Calculated properties

We ran r²SCAN on Cs4PdGe2O7 [P-1] and found that its effective mass of holes in the [111] direction is 6.5 m0.

When La3WN5 [I4/mcm] is calculated with r²SCAN, the ab-plane hole mass is 0.67 m0 and the c-axis hole mass mh,c is 4.9 m0.

When Rb4P2Se9 [C2/c] is calculated with r2SCAN+rVV10, the mh* at 4° from [10−1] is 3.2 m0, the mh* along b is 7.1 m0 and the hole effective mass mh* at 30° from the (100) normal is 16 m0.

When C24H32FeN8O4 [P-1] is calculated with r2SCAN+rVV10, the effective hole mass along a direction tilted 7° from the c axis is 44 m0.

We ran r2SCAN+rVV10 on C12H24INaO6 [R-3] and found that its ab-plane hole mass is 19 m0 and its c-axis hole mass mh,c is 45 m0.

We ran r2SCAN+U on InTiF4 [C2/c] and found that its mh* along b is 4.2 m0, its effective hole mass along a direction tilted 3° from the c axis is 4.5 m0 and its hole effective mass mh* at 3° from the (100) normal is 40 m0.

When CaScAlSiO6 [P21/c] is calculated with r²SCAN, the hole effective mass mh* at 20° from the (100) normal is 3.2 m0, the mh* along b is 8.7 m0 and the effective hole mass along a direction tilted 20° from the c axis is 16 m0.

We ran r²SCAN on RbCa2ReN4 [Pmn21] and found that its c-axis hole mass mh,c is 4.5 m0, its hole effective mass along [100] is 4.5 m0 and its mh* along b is 24 m0.